| Formula | Case | Theory | Remark | E<sub>th</sub> (thermochemical, 0 K) [eV] |
|---|---|---|---|---|
| dissociative electron ionisation of an isolated Ga(GeH<sub>3</sub>)Cl<sub>2</sub> molecule into GaCl<sub>2</sub>⁺, neutral GeH<sub>3</sub> and 2 outgoing electrons | - | B2GP-PLYP-D3(BJ)//ωB97X-D3(BJ) | not checked against measurements | 11.00 |
| gas-phase electron-impact dissociative ionization HfF(NH<sub>3</sub>) + e⁻ → F⁺ + Hf(NH<sub>3</sub>) + 2e⁻ | - | ωB97M-V//ωB97X-D3(BJ) | not checked against measurements | 24.63 |
| dissociative electron ionisation of an isolated MoCl<sub>5</sub>(NH<sub>2</sub>) molecule into MoCl<sub>5</sub>⁺, neutral NH<sub>2</sub> and 2 outgoing electrons | - | B2GP-PLYP-D3(BJ)//ωB97X-D3(BJ) | not checked against measurements | 10.62 |
| the gas-phase dissociative electron attachment e⁻ + ZrCp2Me2 → ZrCpMe2 + Cp⁻ | - | ωB97M-V//ωB97X-D3(BJ) | not checked against measurements | 2.57 |
| NiF⁺ + O + 2e⁻ channel in electron ionization of gaseous NiOF | - | r2SCAN-D4//ωB97X-D3(BJ) | not checked against measurements | 13.78 |
| formation of the TiBr⁺/Cl⁻ ion pair in electron collisions with free TiClBr molecules | - | PBE0-D3(BJ)//ωB97X-D3(BJ) | not checked against measurements | 8.44 |
| the gas-phase dissociative electron attachment e⁻ + Ti(NMe2)(OH)2 → Ti(NMe2)(OH)⁻ + OH | - | r2SCAN-D4//ωB97X-D3(BJ) | not checked against measurements | 5.03 |
| gas-phase dissociative electron attachment e⁻ + Bi(vinyl)3 → Bi(vinyl)2⁻ + C2H3 | - | r2SCAN-D4//ωB97X-D3(BJ) | not checked against measurements | 0.88 |
| gas-phase ion-pair formation e⁻ + YCl2(NEtMe) → YCl2⁻ + NEtMe⁺ (rearranged) + e⁻ | - | r2SCAN-D4//ωB97X-D3(BJ) | not checked against measurements | 7.78 |
| gas-phase ion-pair formation e⁻ + MgCp(SMe) → MgCp⁺ + SMe⁻ + e⁻ | - | B2GP-PLYP-D3(BJ)//ωB97X-D3(BJ) | not checked against measurements | 8.08 |
| the gas-phase dissociative ionization e⁻ + CrOF4 → CrOF3 + F⁺ + 2 e⁻ | - | B2GP-PLYP-D3(BJ)//ωB97X-D3(BJ) | not checked against measurements; the double hybrid and the other functionals disagree; spin-contaminated | 21.41 |
| gas-phase ion-pair formation e⁻ + AlCl(OtBu) → Al(OtBu)⁺ + Cl⁻ + e⁻ | - | CCSD(T)//ωB97X-D3(BJ) | not checked against measurements | 7.95 |
| ionizing electron collision that splits a free MnCl molecule to give Cl + Mn⁺ + 2e | - | ωB97M-V//ωB97X-D3(BJ) | not checked against measurements | 10.89 |
| the gas-phase dissociative electron attachment e⁻ + SbHCl → SbCl + H⁻ | - | PBE0-D3(BJ)//ωB97X-D3(BJ) | not checked against measurements | 1.87 |
| gas-phase dissociative electron attachment e⁻ + allyl → CH2=C=CH2 + H⁻ | parent molecule: allyl radical | ωB97M-V//ωB97X-D3(BJ) | not checked against measurements | 1.61 |
| the gas-phase ion-pair formation e⁻ + WO2H → WO2⁺ + H⁻ + e⁻ | - | r2SCAN-D4//ωB97X-D3(BJ) | not checked against measurements | 11.35 |
| formation of the InH(NH<sub>3</sub>)⁺/H⁻ ion pair in electron collisions with free InH<sub>2</sub>(NH<sub>3</sub>) molecules | - | CCSD(T)//ωB97X-D3(BJ) | not checked against measurements | 7.86 |
| gas-phase dissociative electron attachment e⁻ + SiH3(CH2tBu) → SiH3⁻ + CH2tBu | - | CCSD(T)//ωB97X-D3(BJ) | not checked against measurements | 2.24 |
| gas-phase dissociative ionization e⁻ + GeCl2(PMe3) → GeCl(PMe3)⁺ + Cl + 2 e⁻ | - | r2SCAN-D4//ωB97X-D3(BJ) | not checked against measurements | 10.11 |
| the gas-phase ion-pair formation e⁻ + InCl2(NEt2) → InCl2⁻ + NEt2⁺ (rearranged) + e⁻ | - | r2SCAN-D4//ωB97X-D3(BJ) | not checked against measurements | 4.16 |
| the gas-phase dissociative ionization e⁻ + V(NMe2)2 → V(NMe2) + NMe2⁺ + 2 e⁻ | - | r2SCAN-D4//ωB97X-D3(BJ) | not checked against measurements; a ground state's spin is unsure; the ion is taken intact, though it has a lower isomer | 11.73 |
| gas-phase DEA reaction CF<sub>3</sub>SH + e⁻ → CF<sub>3</sub>S⁻ + H | parent molecule: trifluoromethanethiol | ωB97M-V//ωB97X-D3(BJ) | not checked against measurements | 0.53 |
| the gas-phase dissociative electron attachment e⁻ + Ga(CH2tBu)Cl2 → Ga(CH2tBu)Cl⁻ + Cl | - | B2GP-PLYP-D3(BJ)//ωB97X-D3(BJ) | not checked against measurements | 2.50 |
| gas-phase dissociative ionization e⁻ + Co(CO)(NO)(CNMe) → Co(CO)(NO) + CNMe⁺ + 2 e⁻ | CNMe: methyl isocyanide | ωB97M-V//ωB97X-D3(BJ) | not checked against measurements; spin-contaminated | 12.90 |
| gas-phase dissociative ionization e⁻ + Si(iPr)F3 → Si(iPr)F2⁺ + F + 2 e⁻ | - | PBE0-D3(BJ)//ωB97X-D3(BJ) | not checked against measurements | 14.20 |
| dissociative electron capture by HfF(NH<sub>2</sub>) in the gas phase giving HfF + NH<sub>2</sub>⁻ | - | CCSD(T)//ωB97X-D3(BJ) | not checked against measurements; the spin-orbit correction may lower a closed shell slightly too much | 3.72 |
| reaction Au(PF<sub>3</sub>)(g) + e⁻ → Au⁺(g) + PF<sub>3</sub>⁻(g) + e⁻ | - | r2SCAN-D4//ωB97X-D3(BJ) | not checked against measurements | 10.92 |
| capture of a free electron by vapor-phase SnO(OH) with dissociation to SnO⁻ + OH | - | r2SCAN-D4//ωB97X-D3(BJ) | not checked against measurements | 1.23 |
| gas-phase electron-impact dissociative ionization SbI<sub>2</sub> + e⁻ → I⁺ + SbI + 2e⁻ | - | CCSD(T)//ωB97X-D3(BJ) | not checked against measurements | 12.18 |
| gas-phase electron-impact dissociative ionization MoO<sub>2</sub>(NH<sub>2</sub>) + e⁻ → O⁺ + MoO(NH<sub>2</sub>) + 2e⁻ | - | CCSD(T)//ωB97X-D3(BJ) | not checked against measurements; a large triples correction | 20.19 |
| the gas-phase dissociative electron attachment e⁻ + SnCl2(OH)2 → SnCl2(OH) + OH⁻ | - | r2SCAN-D4//ωB97X-D3(BJ) | not checked against measurements | 1.86 |
| gas-phase DEA reaction SiHFI + e⁻ → SiHF⁻ + I | - | B2GP-PLYP-D3(BJ)//ωB97X-D3(BJ) | not checked against measurements | 1.27 |